r²SCAN+rVV10 gives bis(ethylcyclopentadienyl)ruthenium adsorbed on a full inhibitor layer of CF3COOH (bound by CF3COOH + OH* → C2O2F3* + H2O; 3.4 per nm²), less one molecule per cell, on amorphous SiO2 with 4.1 OH/nm² (simulation cell cross-section 1.45 nm²) (remark: not checked against measurements; one patch of a glass that a learned potential made; the slab has a lower form) an adsorption energy of the intact molecule, negative when bound of -0.85 eV.
RPBE//r²SCAN+rVV10 predicts that NH3 adsorbed on a full inhibitor layer of butanethiol (bound by BuSH → C4H9* + S* + ½ H2; 2.7 per nm²) on bare (110) face of tungsten (simulation cell cross-section 1.48 nm²) (remark: r2SCAN+rVV10 missed its lab check on layers' densities and losses; includes a rearrangement of the surface) has an adsorption energy of the intact molecule, negative when bound of 0.29 eV.
HSE06-D3(BJ)//r²SCAN+rVV10 gives tetrakis(dimethylamido)titanium adsorbed on a full inhibitor layer of acetylacetone (enol) (bound by Hacac + NH2* → C5H7O2* + NH3; 3.4 per nm²) on amorphous Si3N4, surface groups: 4.3 NH2/nm² + 4.3 NH/nm² (simulation cell cross-section 1.16 nm²) (remark: not checked against measurements; one patch of a glass that a learned potential made; the slab has a lower form) an adsorption energy of the intact molecule, negative when bound of -0.75 eV.
HSE06-D3(BJ)//r²SCAN+rVV10 predicts that RuO4 adsorbed on amorphous HfO2 with 6.7 F per nm² (1.19 nm² cell) (remark: not checked against measurements; one patch of a glass that a learned potential made; the slab has a lower form) has an adsorption energy of the intact molecule, negative when bound of -0.90 eV.
rev-vdW-DF2//r²SCAN+rVV10 predicts that acetylacetone (enol) adsorbed on disordered RuO2 layer on Ru(0001), with 3.8 OH per nm² (a model of ruthenium's native oxide) (1.57 nm² cell) (remark: not checked against measurements; its electronic state is in doubt; one patch of a glass that a learned potential made) has an adsorption energy of the intact molecule, negative when bound of -0.98 eV.
RPBE//r²SCAN+rVV10 predicts that pyridine adsorbed on bare Ru(0001) (1.01 nm² cell) (remark: not checked against measurements) has an adsorption energy of the intact molecule, negative when bound of -0.61 eV.
optB88-vdW//r²SCAN+rVV10 predicts that SiH2I2 adsorbed on a full inhibitor layer of aniline (bound by aniline → C6H6N* + ½ H2; 5.4 per nm²), less one molecule per cell, on bare Cu(111) (1.48 nm² cell) (remark: not checked against measurements) has an adsorption energy of the intact molecule, negative when bound of -0.52 eV.
rev-vdW-DF2//r²SCAN+rVV10 predicts that (1-ethyl-1,4-cyclohexadiene)(ethylbenzene)ruthenium adsorbed on a full inhibitor layer of butanal (bound by butanal → C4H7O* + ½ H2; 5.6 per nm²) on clean TiN(100) (simulation cell cross-section 1.78 nm²) (remark: not checked against measurements; its electronic state is in doubt) has an adsorption energy of the intact molecule, negative when bound of -0.55 eV.
rev-vdW-DF2//r²SCAN+rVV10 gives MoCl5 adsorbed on a full inhibitor layer of acetic acid (bound by AcOH → C2H3O2* + ½ H2; 7.2 per nm²) on bare Pt(111) (1.67 nm² cell) (remark: not checked against measurements; the adsorbed precursor is ionized, so this holds only at about one per cell) an adsorption energy of the intact molecule, negative when bound of -1.17 eV.
rev-vdW-DF2//r²SCAN+rVV10 gives MoCl5 adsorbed on a full inhibitor layer of acetic acid (bound by AcOH + OH* → C2H3O2* + H2O; 5.6 per nm²), less one molecule per cell, on Cu native-oxide surrogate, Cu2O(100) with 5.6 bridging OH per square nanometer (simulation cell cross-section 1.43 nm²) (remark: not checked against measurements) an adsorption energy of the intact molecule, negative when bound of -0.75 eV.
ωB97M-V//r²SCAN+rVV10 gives Mo(CO)6 adsorbed on a full inhibitor layer of ethanethiol (bound by EtSH + OH* → C2H5S* + H2O; 4.5 per nm²) on amorphous Al2O3 with 7.2 OH/nm² (simulation cell cross-section 1.11 nm²) (remark: not checked against measurements; one patch of a glass that a learned potential made; the slab has a lower form) an adsorption energy of the intact molecule, negative when bound of -0.55 eV.
rev-vdW-DF2//r²SCAN+rVV10 predicts that triethylaluminium adsorbed on a full inhibitor layer of butanethiol (bound by BuSH → C4H9S* + ½ H2; 5.9 per nm²) on bare (110) face of molybdenum (simulation cell cross-section 1.54 nm²) (remark: not checked against measurements) has an adsorption energy of the intact molecule, negative when bound of -0.49 eV.